Calculated properties

crystal & symmetry & functional & result \\
\hline
In$_{3}$P$_{2}$O$_{8}$ & I$\bar{4}$3d & r²SCAN & K$_{0}$ 75 GPa \\
PbAsO2I & Cc & HSE06+D3 & total magnetic moment per atom 0.0 μB per atom \\
AlZn$_{2}$AgTe$_{4}$ & I$\bar{4}$2m & r2SCAN+rVV10 & total magnetic moment per atom 0.0 μB per atom \\
VMgO$_{2}$ & R$\bar{3}$m & HSEsol & largest site-resolved magnetic moment 2.12 μB; magnetization 0.00 T; energy by which FM order is favored over the best competing order -307 meV per magnetic atom \\
AlSc & Pbam & r²SCAN & mass density 3.08 g/cm^3; E$_{hull}$ (compound itself excluded from the hull) -24 meV per atom; crystal binding energy relative to isolated atoms 4.29 eV/atom; DOS at E$_{F}$ 0.53 per eV per atom \\
2H-NbTe$_{2}$ & - & r2SCAN+rVV10 & modulus of rigidity 22 GPa; elastic modulus 53 GPa \\
Al$_{22}$Zn$_{7}$O$_{40}$ & C2 & r²SCAN & K$_{0}$ 201 GPa \\
Cs$_{5}$As$_{3}$O$_{10}$ & C2 & r2SCAN+rVV10 & total magnetic moment per atom 0.0 μB per atom \\